1. W2TiSiC4 (space group P3m1), +2% biaxial strain in the (0001) plane, other dimensions held: DFT (PBEsol) (remark: without LO-TO splitting) highest zone-center phonon 689 cm⁻¹